Computed values

* GeGaSbSe (space group P3m1, no. 156), ultrathin sheet, layer count 1: HSE12 calculated band gap 1.54 eV
* W3Mo2Ge2Si8 (space group C2/m), (001) surface, 11.4 Å film: DFT (r2SCAN) calculated band gap 0.00 eV
* K2PdS2 (potassium palladium sulfide) (space group Cmc21, no. 36), (010)-oriented surface, 5.7 Å thick layer: HISS+SOC calculated band gap 2.58 eV
* Zr2Y4As5P (space group Cm, no. 8): BEEF-vdW calculated band gap 0.00 eV
* ZnWO4 (zinc tungsten oxide), (001)-oriented film, ~8 Å thick ({101} of the parent tetragonal lattice), outermost O replaced by S: GW (G₀W₀@r2SCAN) calculated band gap 2.89 eV
* PuCl3 (plutonium chloride) (space group P63/m, no. 176): LDA+U+SOC calculated band gap 3.13 eV
* Cr-Al compound CrAl3 (space group P63/mmc, no. 194), (0001)-oriented surface, 6.8 Å thick layer: DFT (LDA) calculated band gap 0.00 eV
* Rb2Se5 (rubidium selenide) (space group C2/m, no. 12): DFT (LDA) calculated band gap 0.85 eV
* Co-Pt compound CoPt (space group P-3m1, no. 164), (10-10)-oriented surface, 9.2 Å thick layer: BEEF-vdW calculated band gap 0.00 eV [experiment: bulk CoPt (phase not stated): band gap = 0 eV (metallic, no gap)]
* KCl2 (potassium chloride) (space group C2/m, no. 12), (010)-oriented surface, 6.5 Å thick layer: HSE12 calculated band gap 4.39 eV
* MgMnTe2 (space group P-4m2): SCAN+rVV10 (remark: not the ground state) calculated band gap 1.38 eV
* MoRu6 (space group C2/m): hybrid DFT (HSE06) calculated band gap 0.00 eV